DFT results

Compound	Symmetry	System	measured	Method	Result
Pb$_3$SrNb$_2$O$_9$	No. 164	at the lattice parameters of Ba$_3$SrNb$_2$O$_9$	-	HSE06	softest optical mode frequency at q = 0 (negative if unstable) -139.6 cm^-1
chalcopyrite lithium indium selenide	-	-	LiInSe2 (Pna21): refractive index = 2.6035 (single crystal, at 500 nm, greatest principal value, as-grown crystal, n_Z)	r²SCAN+D4	softest optical mode frequency at q = 0 (negative if unstable) 64.20 cm^-1; average ε$_∞$ 5.358; long-wavelength index of refraction (isotropic average) 2.315; birefringence n$_∥$ − n$_⊥$ relative to the optic axis 0.072
Cd$_3$Zn$_2$Te$_5$	No. 160	uniaxial [11$\bar{2}$0] strain of +3%, laterally clamped	-	PET-OMat-S (machine-learned potential)	softest optical mode frequency at q = 0 (negative if unstable) 23.13 cm^-1
VIr2Rh	P4/mmm	-	-	HSE06	softest optical mode frequency at q = 0 (negative if unstable) 104.5 cm^-1
half-Heusler YPdSb	No. 216	-	-	PBEsol	softest optical mode frequency at q = 0 (negative if unstable) 150.1 cm^-1
L12 VRh$_3$	-	-1.2% uniaxial deformation along [001]	-	LDA	softest optical mode frequency at q = 0 (negative if unstable) 145.7 cm^-1
Bi2STeF2	P3m1	-	-	r²SCAN+D3(BJ)	softest optical mode frequency at q = 0 (negative if unstable) 20.15 cm^-1
AlAsSiSe	No. 156	-	-	LDA	softest optical mode frequency at q = 0 (negative if unstable) 64.32 cm^-1
HfNiBi	F-43m	-1.5% biaxial strain in the (110) plane	-	HSE06	softest optical mode frequency at q = 0 (negative if unstable) 134.8 cm^-1
Zr$_2$Se	No. 194	(11$\bar{2}$0) biaxial strain, ε = +1.5%	-	HSE06	softest optical mode frequency at q = 0 (negative if unstable) 84.71 cm^-1
W$_4$CuGa	No. 97	-	-	LDA	softest optical mode frequency at q = 0 (negative if unstable) 82.81 cm^-1
PbSTe	No. 186	at the lattice parameters of SnSTe	-	r²SCAN+rVV10	softest optical mode frequency at q = 0 (negative if unstable) -33.95 cm^-1
Zn$_4$S$_3$Se	No. 31	-	-	PET-OMat-S (machine-learned potential)	softest optical mode frequency at q = 0 (negative if unstable) 62.03 cm^-1
Ag$_5$Pd	No. 155	-	-	PBEsol	softest optical mode frequency at q = 0 (negative if unstable) 75.02 cm^-1
MnP-type palladium monosilicide	No. 62	uniaxial [001] strain of -3.6%, laterally clamped	-	HSE06	softest optical mode frequency at q = 0 (negative if unstable) 99.10 cm^-1
Sn$_2$GeSi$_2$	No. 166	-	-	PBEsol	softest optical mode frequency at q = 0 (negative if unstable) 29.35 cm^-1